formula & space group & case & theory & remark & result \\
\hline
LaSc2Ga2N5 & R-3m & - & GGA-PBEsol & - & lowest zone-center optical phonon frequency (negative if imaginary) 13.95 cm-1 \\
CdBe4S2Se3 & Imm2 & - & GGA-PBEsol & - & lowest zone-center optical phonon frequency (negative if imaginary) 48.72 cm-1; average ε$_{∞}$ 6.257; orientationally averaged refractive index in the long-wavelength limit 2.501 \\
Ga$_{3}$AsSb$_{2}$ & P6$_{3}$mc & - & r²SCAN & - & lowest zone-center optical phonon frequency (negative if imaginary) 31.72 cm-1; direction-averaged lattice contribution to the thermal conductivity at 300 K 19.14 W/m-K; κ$_{L}$ (⊥ c, 300 K) 21.55 W/m-K; lattice thermal conductivity κ$_{L}$ along c at 300 K 14.33 W/m-K; κ$_{l}$,avg (300 K, no isotope scattering) 19.54 W/m-K \\
SbSBr & C2/m & - & r2SCAN+D3(BJ) & - & lowest zone-center optical phonon frequency (negative if imaginary) 30.43 cm-1 \\
MgSbO$_{2}$F & P2$_{1}$/m & under uniaxial strain of -1% in the [001] direction & rVV10 & - & lowest zone-center optical phonon frequency (negative if imaginary) 84.75 cm-1 \\
SrBiAsO6 & P312 & +1.2% biaxial strain in the (0001) plane & HSE & - & lowest zone-center optical phonon frequency (negative if imaginary) 118.5 cm-1 \\
SrCaPt$_{3}$Zn & R3m & P = 5 GPa & PET-OMAD-S (machine-learned potential) & - & lowest zone-center optical phonon frequency (negative if imaginary) 79.95 cm-1 \\
AlB2-type CaSi$_{2}$ & - & P = 2.5 GPa & HSE & - & lowest zone-center optical phonon frequency (negative if imaginary) -64.24 cm-1 \\
ScAgCuZn & F$\bar{4}$3m & - & PET-MAD-S 1.6 (machine-learned potential) & - & lowest zone-center optical phonon frequency (negative if imaginary) 105.2 cm-1 \\
Sn3SiGe4 & Amm2 & -0.5% biaxial strain in the (100) plane & GFN1-xTB (tight binding) & - & lowest zone-center optical phonon frequency (negative if imaginary) 31.79 cm-1 \\
Sc3FeO & Pm-3m & -1.5% biaxial strain in the (111) plane, other dimensions held & GGA-PBEsol & - & lowest zone-center optical phonon frequency (negative if imaginary) 118.7 cm-1 \\
rock-salt TiC & Fm$\bar{3}$m & under uniaxial strain of +1% in the [110] direction & r²SCAN & - & lowest zone-center optical phonon frequency (negative if imaginary) 495.9 cm-1 \\
HfCr$_{2}$SiC$_{4}$ & P3m1 & - & MACE-MPA-0 (machine-learned potential) & - & lowest zone-center optical phonon frequency (negative if imaginary) 90.02 cm-1 \\
Na$_{2}$PbGeSe$_{4}$ & Cm & - & HSE & - & lowest zone-center optical phonon frequency (negative if imaginary) 42.59 cm-1 \\
B$_{2}$Al$_{4}$P$_{5}$As & P3m1 & +1.5% (0001) biaxial strain & GGA-PBEsol & - & lowest zone-center optical phonon frequency (negative if imaginary) 56.92 cm-1 \\
TiMnRhGe & F$\bar{4}$3m & (001) plane strained biaxially by +1.6%, remaining dimensions unchanged & DFT-LDA & - & lowest zone-center optical phonon frequency (negative if imaginary) 204.0 cm-1 \\
TaAu & Cmme & P = 10 GPa & GGA-PBEsol & - & lowest zone-center optical phonon frequency (negative if imaginary) 54.53 cm-1 \\
Cu$_{2}$GaBS$_{4}$ & I$\bar{4}$ & - & GGA-PBEsol & - & lowest zone-center optical phonon frequency (negative if imaginary) 88.62 cm-1; average ε$_{∞}$ 8.588; orientationally averaged refractive index in the long-wavelength limit 2.931 \\
GeSi$_{2}$N$_{4}$ & Fd$\bar{3}$m & P = 5 GPa & r²SCAN & - & lowest zone-center optical phonon frequency (negative if imaginary) 268.8 cm-1; direction-averaged lattice contribution to the thermal conductivity at 300 K 101.2 W/m-K; κ$_{l}$,avg (300 K, no isotope scattering) 112.6 W/m-K \\
CdGaAlSSe3 & P1 & -1% biaxial strain in the (001) plane & SevenNet-0 (machine-learned potential) & - & lowest zone-center optical phonon frequency (negative if imaginary) 59.97 cm-1 \\
MnFe$_{2}$Ni & I4/mmm & (001) plane strained biaxially by +2%, remaining dimensions unchanged & GGA-PBEsol & doubtful & lowest zone-center optical phonon frequency (negative if imaginary) 185.6 cm-1 \\
Cd$_{2}$SiS$_{4}$ & I$\bar{4}$2m & under uniaxial strain of +2% in the [100] direction & r²SCAN & - & lowest zone-center optical phonon frequency (negative if imaginary) 62.34 cm-1; average ε$_{∞}$ 4.848; orientationally averaged refractive index in the long-wavelength limit 2.202 \\
ordered Cd$_{0.8}$Hg$_{0.2}$S$_{0.2}$Te$_{0.8}$ & R3m & - & PET-OMAD-S (machine-learned potential) & - & lowest zone-center optical phonon frequency (negative if imaginary) 17.58 cm-1 \\
Pb$_{2}$SrS$_{3}$ & Immm & lattice fixed to that of Ba$_{2}$SrS$_{3}$ & PET-MAD-S 1.6 (machine-learned potential) & - & lowest zone-center optical phonon frequency (negative if imaginary) -94.75 cm-1 \\